r²SCAN+U+rVV10 run on monoclinic Al₂Br₈Ni (space group C2/c, monoclinic) finished: electron mass (along b) = 10 m_e
r²SCAN+rVV10 run on massicot (OPb) finished: electron mass (along c) = 0.26 m_e, electron mass (along b) = 0.40 m_e, electron mass (along a) = 0.45 m_e
r2SCAN meta-GGA run on hexagonal GeLa₃NaS₇ (space group P6₃, hexagonal) finished: electron mass (in the ab plane) = 2.0 m_e, electron mass (along c) = 0.70 m_e
r2SCAN meta-GGA run on orthorhombic Ba₃Cl₂O₅W (space group Cmcm, orthorhombic) finished: electron mass (along a) = 1.6 m_e, electron mass (along c) = 2.1 m_e
r2SCAN meta-GGA run on trigonal CsMo₂O₈Pm (space group P3̄m1, trigonal) finished: electron mass (in the ab plane) = 1.1 m_e, electron mass (along c) = 5.1 m_e
r²SCAN+rVV10 run on orthorhombic AsAuKRb (space group Ama2, orthorhombic) finished: electron mass (along a) = 0.17 m_e, electron mass (along c) = 0.62 m_e, electron mass (along b) = 1.0 m_e
r²SCAN+rVV10 run on orthorhombic ISY (space group Pmmn, orthorhombic) finished: electron mass (along a) = 0.99 m_e, electron mass (along b) = 1.1 m_e, electron mass (along c) = 2.7 m_e
r²SCAN+rVV10 run on monoclinic PbS (space group P2₁/m, monoclinic) finished: electron mass (along b) = 0.19 m_e, electron mass (at 23° from the normal to the bc plane) = 0.25 m_e, electron mass (at 7° from [101]) = 0.68 m_e [observed: PbS (Fm-3m): electron mass = 0.1 m_e]
r2SCAN meta-GGA run on rhombohedral F₃SrTl (space group R3c, rhombohedral) finished: electron mass (in the ab plane) = 0.59 m_e, electron mass (along c) = 0.55 m_e
r²SCAN+U run on Tl3Zn2VF9 (space group P-3m1) finished: electron mass (in the ab plane) = 0.50 m_e, electron mass (along c) = 0.48 m_e
r²SCAN+rVV10 run on Cs3Pb2I2Br5 (space group I4/mmm) finished: electron mass (in the ab plane) = 0.23 m_e, electron mass (along c) = 5.4 m_e
r²SCAN+rVV10 run on monoclinic La₄N₂Te₃ (space group C2/m, monoclinic) finished: electron mass (along b) = 0.28 m_e, electron mass (normal to the bc plane) = 0.52 m_e, electron mass (along c) = 2.2 m_e
r2SCAN meta-GGA run on monoclinic InO₉Ta₃ (space group P2₁/m, monoclinic) finished: electron mass (at 11° from a) = 0.66 m_e, electron mass (at 11° from the normal to the ab plane) = 0.99 m_e, electron mass (along b) = 2.4 m_e
r2SCAN meta-GGA run on monoclinic IrLi₄O₆Ti (space group C2, monoclinic) finished: electron mass (along b) = 5.2 m_e, electron mass (at 7° from [101]) = 5.7 m_e, electron mass (at 8° from [10−1]) = 6.7 m_e
r²SCAN+U run on rhombohedral Ba₂NiO₆Te (space group R3̄m, rhombohedral) finished: electron mass (in the ab plane) = 5.7 m_e, electron mass (along c) = 38 m_e
r²SCAN+rVV10 run on orthorhombic BiHRb₄ (space group Cmcm, orthorhombic) finished: electron mass (along c) = 0.28 m_e, electron mass (along b) = 0.28 m_e, electron mass (along a) = 0.32 m_e
r²SCAN+rVV10 run on C9H7ClO2 (space group P21/c) finished: electron mass (at 5° from c) = 6.8 m_e, electron mass (along b) = 6.9 m_e, electron mass (at 5° from the normal to the bc plane) = 32 m_e
r2SCAN meta-GGA run on hexagonal CoDy₃GaSe₇ (space group P6₃, hexagonal) finished: electron mass (along c) = 2.5 m_e
r²SCAN+rVV10 run on PrTbH2I4 (space group P-6m2) finished: electron mass (in the ab plane) = 1.4 m_e, electron mass (along c) = 0.74 m_e
r²SCAN+U run on rhombohedral CoF₆Pt (space group R3̄, rhombohedral) finished: electron mass (in the ab plane) = 4.9 m_e, electron mass (along c) = 2.5 m_e
r²SCAN+U run on Ba2InMoO6 (space group R-3m) finished: electron mass (in the ab plane) = 7.0 m_e, electron mass (along c) = 11 m_e
r2SCAN meta-GGA run on orthorhombic InMnS₃Sc (space group Pnma, orthorhombic) finished: electron mass (along b) = 0.45 m_e, electron mass (along a) = 1.7 m_e, electron mass (along c) = 10 m_e
r²SCAN+rVV10 run on monoclinic PbRb₂S₄Zn₂ (space group C2/m, monoclinic) finished: electron mass (at 7° from a) = 0.22 m_e, electron mass (along b) = 1.4 m_e, electron mass (at 7° from the normal to the ab plane) = 1.8 m_e
r2SCAN meta-GGA run on rhombohedral In₄MgMnS₈ (space group R3m, rhombohedral) finished: electron mass (in the ab plane) = 0.18 m_e, electron mass (along c) = 0.16 m_e